{"formula": "Nb3Ta2HfC6", "sg": "P3m1", "case": "neutral tantalum vacancy (site 2 of 2), 48-atom cell", "xc": "TM", "DOS within ~0.4 eV of EF [states/eV per atom]": 0.305}